First-principles data

## silver molybdenum bromide (Ag2MoBr6) [R-3, No. 148], ε_[11-20] = -0.5%, uniaxial
r2SCAN+rVV10 results
magnetic moment per atom: 0.22 μB/atom

## B1 yttrium mononitride, under biaxial strain of -1% in the (111) plane
DFT-HSE06 results
lattice parameter a: 4.857 angstrom
density: 5.968 g/cm^3
mean NN distance: 2.428 angstrom
smallest first-neighbour distance of yttrium: 2.428 angstrom
first-shell Y bond distance (max.): 2.428 angstrom
strain along the (111) plane normal: 0.462 %
measured: unstrained YN (NaCl type, Fm-3m): a = 4.877 Å (296 K); unstrained YN (cubic, Fm-3m): density = 5.9 g/cm³ (theoretical density)

## selenium [R-3, No. 148], 1.5 GPa
DFT (LDA) results
electron band mass: 0.33 m_e

## scandium nickel gallium germanide (Sc3NiGa3Ge2) [P-62m, No. 189]
HSE12s results
mean atomic volume: 16.8 A^3/atom

## Ru3CuCo3 intermetallic [R3m, No. 160]
MACE-MPA-0 (machine-learned potential) results
formation energy: 0.21 eV/atom

## tin platinum selenide (Sn2PtSe6) [P-3m1, No. 164]
DFT-r2SCAN results
remark: doubtful: it includes the strain energy of another functional's geometry
formation energy: -0.44 eV/atom

## MnIr2Al3 intermetallic [P4/mmm, No. 123], under biaxial strain of -3.6% in the (110) plane
DFT-PBEsol results
mean atomic volume: 12.4 A^3/atom

## Hf2MoSe2Te4 [P3m1, No. 156]
OFR2 results
theoretical energy gap: 0.00 eV

## vanadium gallium carbide (V2GaC) [R-3m, No. 166]
vdW-DF3-opt1 results
mean atomic volume: 11.8 A^3/atom

## Zr2SnSiO8 [Imm2, No. 44]
rigid-ion Morse (force field) results
wavenumber of the lowest-lying optical phonon at the Brillouin zone centre (negative if imaginary): -83.00 cm^-1

## Mn2Pt5Co intermetallic [P3m1, No. 156]
DFT-r2SCAN results
mean atomic volume: 14.8 A^3/atom

## 6H-silicon carbide [P63mc, No. 186], initialized in form 2 of P63mc
non-SCC DFTB (tight binding) results
ΔE relative to R3m: -0.35 meV/atom

## Sr4TlV3O12 [I4/mmm]
PBE+U results
formation energy: -2.64 eV/atom

## vanadium iron cobalt germanide (VFeCoGe) [P4mm, No. 99]
BLYP+SOC results
DOS near E_F (about ±0.2 eV): 0.856 states/eV per atom
highest spin moment of any atom: 0.962 μB
largest orbital moment magnitude on any atom: 0.037 μB

## strontium copper manganese germanide (SrCuMnGe2) [I-4m2, No. 119]
DFT-PBEsol results
density: 6.310 g/cm^3
mean NN distance: 2.622 angstrom
lattice parameter a: 4.209 angstrom
unit-cell parameter c: 10.44 angstrom
average of the 4 shortest interatomic distances from the Cu site: 2.463 angstrom

## Sr4AuCd3 [Pmm2]
DFT-r2SCAN results
density: 5.420 g/cm^3
mean NN distance: 3.168 angstrom
lattice parameter a: 4.548 angstrom
unit-cell parameter b: 4.885 angstrom
unit-cell parameter c: 12.20 angstrom
average of the 2 shortest interatomic distances from the Cd site: 2.956 angstrom